crystal, symmetry, functional, result
CrMoO4, "Cmmm, orthorhombic", r²SCAN, largest site-resolved magnetic moment 2.33 μ_B; μ0M 0.00 T; magnetic energy difference ΔE = E_other − EFM (lowest-energy other order) -32 meV per magnetic atom
InSbSe4, "P2/m, monoclinic", vdW-DF3-opt2, crystallographic density Dx 6.16 g/cc; ΔE vs. competing phases 80 meV atom⁻¹; total density of states (TDOS) at EF 0.57 per eV per atom